Al3Pt2 (P-3m1, no. 164), freestanding [2-1-10]-oriented nanowire, 0.49 nm in diameter,, 5 atoms/cell, cell formula Al3Pt2, 300 K, I ∥ wire axis by DFT-r2SCAN (remark: not checked against measurements; partly reconstructed from the ideal cut) → ballistic conductance 3.00 G₀, ballistic conductance per cross-sectional area 1.23 ×10¹⁵ S/m², ratio to the bulk's ballistic conductance per area 2.54, ratio to the bulk's conductivity (at the same constant relaxation time) 2.72